According to LDA, a neutral V_S center (site 5 of 5) in Mg2S5SeZn4 in No. 8 (36-atom cell, chemical potentials of the pure elements) (remark: doubtful: it includes the strain energy of another functional's geometry) has a defect formation energy of 4.32 eV.
According to MACE-MPA-0 (machine-learned potential), the (010) surface of MgTiAu4 in Cmmm (17.2 Å film) has a surface energy σ of 1.09 J/m^2.